Simulation summary

Calculations on a Rb$_{Cs}$ center in Cs$_{2}$MgSnTe$_{4}$ (space group I-42m, No. 121) (1 out of 8) with DFT-PBEsol yield a substitutional energy of 0.11 eV.

Calculations on a Ni$_{Ga}$ center in In$_{3}$Ga$_{2}$P$_{2}$Sb$_{3}$ (space group C2, No. 5) (1 out of 6) with DFT-r2SCAN yield a substitutional energy of 1.55 eV.